{"compound": "HfSnO4", "system": "(010) film, about 7 Å thick ({100} on the underlying tetragonal axes)", "method": "PW91", "conduction band minimum below the vacuum level [eV]": 5.42}
{"compound": "MgZnO2", "space_group": "P3m1", "system": "neutral Zn vacancy, 36-atom cell, from the pure elements", "method": "SevenNet-0+D3(BJ) (machine-learned potential)", "formation enthalpy [eV]": 5.55}